DFT results

[HSE06-D3(BJ)//r2SCAN+rVV10] α-cristobalite SiO2(101) with 4.9 single silanols per nm², etch step (*O)3Si(OH) + H2O(g) → (*O)2Si(OH)2 + *OH (H2O breaking the Si-O back bond, with a neighbouring group of the surface as the proton's relay), 1.63 nm² cell: calculated energy gap Eg of the thin slab with its surface states prior to the reaction = 7.75 eV, energy of the highest occupied state of the initial slab, referenced to vacuum = -9.19 eV, vacuum-aligned LUMO level of the starting slab = -1.44 eV, calculated thin-slab energy gap at the reaction saddle point, taking surface states into account = 7.26 eV, calculated E_gap (thin slab, incl. surface states, products adsorbed) = 7.60 eV
[LAK on r2SCAN geometries] glassy Ga2O3, Ga atom (neighbours O at 1.87, 1.93 and 1.96 Å; nearest metal Ga at 3.16 Å; 1.71 Å from the defect) with the most spin in its sphere at an O vacancy (charge +1; the missing O was bonded to 3 Ga; nearest metals Ga at 1.7 Å, Ga at 2.5 Å, Ga at 2.6 Å, Ga at 3.6 Å and Ga at 3.6 Å) (remark: not checked against measurements; a learned potential made the glass; the isotropic part lacks core polarization; this form is never the stable one in HSE06): isotropic ⁶⁹Ga hyperfine interaction A_iso = 4479 MHz, ⁶⁹Ga hyperfine tensor eigenvalue closest to zero = 4399 MHz, intermediate-magnitude principal component of the gallium-69 hyperfine interaction = 4399 MHz, principal value of A(⁶⁹Ga) with the largest magnitude = 4639 MHz
[BEEF-vdW + harmonic transition-state theory on rescaled rev-vdW-DF2 geometries and vibrations] N penetration into Ru(0001), nitrogen coverage 1.7 nm⁻², from the most favorable site on the surface to the most favorable one at most 2.15 Å beneath it: log10 of the rate coefficient in 1/s at 200 °C = -15.9, log10 of the rate coefficient in 1/s at 300 °C = -10.8, log10 of the rate coefficient in 1/s at 400 °C = -7.3
[RPBE//r2SCAN+rVV10] amorphous InGaZnO4 (bare surface), etch step *ZnF + HF(g) → *ZnF-F + H (on 1 O) (HF splitting its H-F bond; once the site has reacted with 1 HF), at a site with one Zn that starts bonded to F at 1.96, O at 1.96, O at 1.98 and O at 2.04 Å, 1.16 nm² cell (remark: not checked against measurements; one patch of a glass that a learned potential made; the reference surface relaxed to a lower form): initial-state adsorption energy Ead (negative for binding) = -0.46 eV, relative energy of the product (separated reactants = 0) = -0.38 eV
[r2SCAN molecular dynamics] clean Si(100)-p(2×2) (buckled dimers) + 5.1 HCl/nm², recoil ejection of Cl from the surface, outward normal impulse on an outermost chlorine atom bound to 1 surface silicon atom, 1.18 nm² simulation cell at 0 K (remark: this method missed its lab check on differences between elements' cohesive energies; the fragment may still share charge with the slab where its flight was stopped): critical recoil energy = 5.10 eV, recoil threshold in units of the frozen-atom removal energy = 1.22
[HSE06 on r2SCAN+rVV10 geometries] vacuum-separated HfO2 (110) slab containing 6 cation planes and constructed from the tetragonal structure (space group P42/nmc), hkl in the 3.6 × 3.6 × 5.2 Å cell setting, NH-for-O substitution at 2 per 26 Å² on each face (remark: not checked against measurements; it may have no barrier to the lower form; the bare film was held to its symmetry; only metastable): formation energy per NH replacing one O of the pristine slab, using NH3 and producing H2O (negative if favorable) = 0.941 eV
[r2SCAN+rVV10//rev-vdW-DF2] MoI* + * → Mo* + I* on Mo(321), with * a surface site (remark: the same calculation in rev-vdW-DF2 missed its lab check): barrier height from the adsorbed reactant to the transition state = 0.23 eV
[r2SCAN-D4//ωB97X-D3(BJ)] the gas-phase dissociation CF2BrI → CF2Br + I (remark: not checked against measurements): bond cleavage energy at 0 K = 1.93 eV